| compound | space group | system | functional | result |
|---|---|---|---|---|
| WMoCo2 | Cmmm | - | vdW-DF2 | density of states within about 0.2 eV of the Fermi level 0.769 states/eV per atom; Drude plasma energy (mean over directions) 5.992 eV; resistivity times mean free path, ρλ (mean over directions) 7.803 10⁻¹⁶ Ω m² |
| CrPdPt2 | P4/mmm | - | HSE | density of states within about 0.2 eV of the Fermi level 0.674 states/eV per atom; spin polarisation near the Fermi level 54.25 %; largest spin moment on one atom 3.559 μB |
| AuCa2NSr | P4/mmm | - | HSE | density of states within about 0.2 eV of the Fermi level 0.432 states/eV per atom |
| AuCu2In | P4/mmm | - | rev-vdW-DF2 | density of states within about 0.2 eV of the Fermi level 0.271 states/eV per atom; mean Fermi velocity 11.53 10⁵ m/s |
| Pd3PtSc2 | R-3m | - | LDA | density of states within about 0.2 eV of the Fermi level 0.735 states/eV per atom |
| CrTa4 | R-3m | - | OFR2 | density of states within about 0.2 eV of the Fermi level 1.108 states/eV per atom |
| NaPd2 | Fd-3m | - | optB88-vdW | density of states within about 0.2 eV of the Fermi level 0.525 states/eV per atom |
| AgCu2Cl4 | I-4 | - | MS2 | density of states within about 0.2 eV of the Fermi level 1.107 states/eV per atom |
| CaPtAgGe2 | F222 | on the lattice of SrPtAgGe2 | HSE | density of states within about 0.2 eV of the Fermi level 0.372 states/eV per atom |
| N4Sc4Zr | I4/m | - | HSE | density of states within about 0.2 eV of the Fermi level 0.254 states/eV per atom |
| IrPdSi2 | Pmn21 | - | HSE | density of states within about 0.2 eV of the Fermi level 0.110 states/eV per atom |
| CoPtSe4 | P2/m | -1.5% uniaxial strain along [010] | r2SCAN+rVV10 | density of states within about 0.2 eV of the Fermi level 0.305 states/eV per atom; energy relative to the unstrained cell 1.919 meV/atom; uniaxial stress, positive in tension -2.062 GPa |